At the PBE level, HfZr3O8 (I-42m) shows a conduction-band effective mass of 0.84 m0.
According to r²SCAN+D4, ordered Cd0.75Zn0.25S (Cm) has a conduction-band effective mass of 0.17 m0.
At the LDA level, In4Ga2Se3S3 (Cm) shows a conduction-band effective mass of 0.23 m0.
According to LDA, Sb2AsPO10 (C2) has a conduction-band effective mass of 0.52 m0.
At the PBEsol+D3(BJ) level, Cd2SSe (P3m1) shows a conduction-band effective mass of 0.07 m0.
According to PBEsol, Sc2InAlN4 (R-3m) has a conduction-band effective mass of 0.52 m0.
At the rVV10 level, SnZnSSe (R3m) (remark: doubtful) shows a conduction-band effective mass of 0.39 m0.
According to optB88-vdW, a sheet of Hf2ZrS6 (C2/m) (2 layers) (remark: doubtful) has a conduction-band effective mass of 0.47 m0.
In experiments on As2Te3 (C2/m), the electron mass is 0.36 m_e (300 K). At the r²SCAN+D3(BJ) level, monoclinic As2Te3 shows a conduction-band effective mass of 0.14 m0.
According to SCAN, CaAl2Ga2O7 (P-1) has a conduction-band effective mass of 0.41 m0.
At the PBE+D3(BJ) level, ordered InSe0.5S0.5 (R3m) shows a conduction-band effective mass of 0.10 m0.
At the PBEsol level, Na6O2BrCl (Fm-3m) shows a conduction-band effective mass of 0.32 m0.
According to PBE+D3(BJ), an isolated sheet of Hf3S5Te (R3) (2-layer slab) has a conduction-band effective mass of 0.40 m0.
At the rev-vdW-DF2 level, HfTiN2Cl2 (Pmm2) (remark: doubtful) shows a conduction-band effective mass of 0.50 m0.
According to GLLB-SC, a sheet of Sn2Ge2SSe3 (Pm) (2 layers) has a conduction-band effective mass of 0.47 m0.
According to PBE+D3(BJ), WMo3SeS5Te2 (Pm) has a conduction-band effective mass of 0.68 m0.
At the PBE level, ordered NaCl0.6I0.4 (C2/m) shows a conduction-band effective mass of 0.35 m0.
According to PBEsol, Cs4NaLiSb2Cl12 (I4/mmm) has a conduction-band effective mass of 0.22 m0.
According to PBEsol+D3(BJ), LiZnP (F-43m) has a conduction-band effective mass of 0.31 m0.
At the PBEsol+D3(BJ) level, an isolated sheet of Bi2Te2S (R-3m) (3-layer slab) shows a conduction-band effective mass of 0.08 m0.
At the GLLB-SC level, an isolated sheet of ordered HfS0.5Se1.5 (Pm) (1 ML) shows a conduction-band effective mass of 0.39 m0.
At the PBEsol level, SnPtS4 (Imma) shows a conduction-band effective mass of 0.44 m0.
According to r²SCAN+D3(BJ)-ATM, Hf4PtS8Se2 (Cm) has a conduction-band effective mass of 0.98 m0.
At the r²SCAN+D3(BJ) level, an isolated sheet of WSeTe (P63mc) (2-layer slab) shows a conduction-band effective mass of 0.36 m0.
At the vdW-DF-cx level, Cd6S3TeSe2 (P31m) shows a conduction-band effective mass of 0.08 m0.
According to PBE, a sheet of HfZrS2Se2 has a conduction-band effective mass of 0.41 m0.
According to PBEsol, ordered PbSe0.2Te0.8 (R-3m) (remark: doubtful) has a conduction-band effective mass of 0.12 m0.
At the PBE level, HfGeN2O (Cc) shows a conduction-band effective mass of 0.68 m0.
According to r²SCAN, ordered Cs0.25Rb0.75Au (Im-3m) has a conduction-band effective mass of 0.26 m0.
According to GLLB-SC, TlPbI3 (Cmcm) has a conduction-band effective mass of 0.40 m0.
At the optB88-vdW level, an isolated sheet of ordered In0.5Ga0.5Se (P63mc) (1 ML) shows a conduction-band effective mass of 0.16 m0.
At the PBE+D3(BJ) level, a sheet of Sn2SSe3 (Cm) (2 layers) (remark: doubtful) shows a conduction-band effective mass of 0.35 m0.